compound  space group  theory  high-frequency dielectric constant ε_∞ (r2SCAN)
UPaLiO6  P321  r²SCAN  5.30